Computed values

Within r2SCAN, CsMgBeBr5 (P1) (remark: doubtful) is found to have a hole effective mass mh* harmonically averaged over directions of 3.553 m₀.
Within AM05, HfZr2 (P6/mmm) (-0.5% biaxial strain in the (0001) plane) is found to have a lowest ω_opt(Γ) (< 0 if imaginary) of 88.81 1/cm.
Within PBEsol+D3(BJ), BaSrCa2Li (P4/mmm) is found to have an average volume per atom of 42.6 Å^3/atom.
La2Ru2Zn (Immm) was studied in BLYP (remark: doubtful: it includes the strain energy of another functional's geometry), where its E_form equals -0.39 eV atom⁻¹.
KBr2 (C2/m) (+1.5% biaxial strain in the (100) plane) was studied in r2SCAN, where its average volume per atom equals 40.0 Å^3/atom.
SrSnP (P4/nmm) was studied in vdW-DF-cx (remark: doubtful: it includes the strain energy of another functional's geometry), where its E_form equals -0.86 eV atom⁻¹.
Within HSE06, Ag2SiSeTe2 (Cmc21) is found to have a theoretical electronic band gap of 1.09 eV.
silver aluminum sulfide (P3m1) was studied in MS2 (remark: doubtful: it includes the strain energy of another functional's geometry), where its ΔE relative to I-42d equals 45.76 meV per atom.